Simulation summary

## GaSeS [P1]
r2SCAN+rVV10 and r2SCAN results
remark: signs depend on the cell's orientation
piezo coefficient d21: -2.5 pC/N
piezo coefficient d22: -15.0 pC/N
piezo coefficient d23: 2.8 pC/N
piezo coefficient d24: 3.5 pC/N
piezo coefficient d25: 1.7 pC/N
piezo coefficient d26: -15.7 pC/N